Computed values

## Y5Pd4Ga (P4/mmm), (110) surface, 4.9 Å film
r²SCAN results
mean nearest-neighbour distance: 2.805 Å
film thickness measured between the outermost atomic centers: 2.587 Å
shortest interatomic distance: 2.766 Å

## InAl2P3 (P3m1, no. 156), substitutional Ge on the Al site (site 4 of 4), 1 in 16
PBEsol+D3(BJ) results
remark: doubtful: it includes the strain energy of another functional's geometry
substitution energy: 1.58 eV

## Fe5Co2 (R-3m, no. 166), (0001) face, 11.3 Å film
PBEsol results
surface energy: 3.24 J/m^2

## CdSnGe2O7 (Imma, no. 74)
HISS results
calculated width of the largest electronic gap close to EF: 3.802 eV
calculated electronic gap between occupied and empty levels: 3.802 eV

## SrPdTe (I41md, no. 109)
r2SCAN+rVV10 results
heat of formation: -1.26 eV per atom

## Mg3Zn5S5Te3 (P3m1), neutral O interstitial, 48-atom cell
r2SCAN+rVV10 results
remark: doubtful
total spin moment per cell: 0.413 μ_B
maximum local spin moment: 0.070 μ_B

## Mg3Ir2CuIn3 (P-62m), Cd substituting for Mg, 1 in 9
r²SCAN results
DOS within ~0.4 eV of EF: 0.383 states/eV per atom

## Sr2Pd5Au5 (Pmmm, no. 47), substitutional Ba on the Sr site (next to 6 Au and 12 Pd), 1 in 4
PBEsol results
substitution energy: 0.04 eV